Formula	Symmetry	System	Functional	Result	measured
Ba$_3$Ga$_6$O$_{11}$(O$_2$)	C2	-	r²SCAN	density ρ 5.04 g/cm3; cohesive energy (E$_{coh}$) 5.02 eV atom⁻¹	-
Cs$_8$Mo$_3$O$_{12}$(AsO$_4$)	P2$_1$	-	r2SCAN+U	density ρ 4.32 g/cm3; decomposition energy (negative if stable) 27 meV per atom	-
Ta7V7MoPoO40	Cm	-	r2SCANh	density ρ 4.59 g/cm3; decomposition energy (negative if stable) 12 meV per atom	-
Ti$_{24}$CuC$_9$N$_{12}$	P$\bar{3}$m1	no spin	r²SCAN	density ρ 5.19 g/cm3; cohesive energy (E$_{coh}$) 6.67 eV atom⁻¹; D(E$_F$) 0.342 per eV per atom	-
Ce$_2$Rh$_2$O$_7$	Fd$\bar{3}$m	-	r²SCAN	density ρ 7.36 g/cm3; decomposition energy (negative if stable) 75 meV per atom; cohesive energy (E$_{coh}$) 5.88 eV atom⁻¹	-
Lu$_5$Si$_5$O$_{17}$	P1	-	r²SCAN	density ρ 6.19 g/cm3; decomposition energy (negative if stable) 33 meV per atom; cohesive energy (E$_{coh}$) 6.85 eV atom⁻¹	-
Bi$_{12}$MoSb$_{11}$Te$_{36}$	P1	-	r2SCAN+rVV10	density ρ 7.00 g/cm3; decomposition energy (negative if stable) 15 meV per atom; cohesive energy (E$_{coh}$) 2.82 eV atom⁻¹	-
tetragonal spinel CuCr$_2$O$_4$	-	-	r2SCAN+U	density ρ 5.40 g/cm3; decomposition energy (negative if stable) 15 meV per atom	density 5.4 g/cm³ (tetragonal spinel)
Ni$_2$ZnSi	P4/mmm	-	r²SCAN	density ρ 7.77 g/cm3; decomposition energy (negative if stable) 34 meV per atom; cohesive energy (E$_{coh}$) 4.26 eV atom⁻¹; D(E$_F$) 0.36 per eV per atom	-
K$_2$TaNiAs$_2$	P$\bar{4}$m2	-	r2SCAN+rVV10	density ρ 4.52 g/cm3; decomposition energy (negative if stable) 88 meV per atom; cohesive energy (E$_{coh}$) 4.02 eV atom⁻¹; D(E$_F$) 0.57 per eV per atom	-
CoAl$_3$	Pnma	-	r²SCAN	density ρ 4.14 g/cm3; decomposition energy (negative if stable) 16 meV per atom; cohesive energy (E$_{coh}$) 4.23 eV atom⁻¹; D(E$_F$) 0.24 per eV per atom	-
Li$_2$MgHfZrN$_4$	P2/c	-	r²SCAN	density ρ 6.34 g/cm3; decomposition energy (negative if stable) 13 meV per atom; cohesive energy (E$_{coh}$) 5.47 eV atom⁻¹	-